GaAlO3 in R3c, -3% biaxial strain in the (0001) plane; PET-OMat-S (machine-learned potential); E(ε) − E(0): 26.67 meV atom⁻¹; mean in-plane stress (negative in compression): -15.91 GPa
ordered W₀.₅Mo₀.₅Se₂ in Pmma, No. 51, -2% biaxial strain in the (100) plane; PBE+D3(BJ); E(ε) − E(0): 12.15 meV atom⁻¹; mean in-plane stress (negative in compression): -4.906 GPa